Calculated properties

Crystal  Method  Bulk modulus B [GPa]
calcium ferrite-type CaAl2O4  r²SCAN  205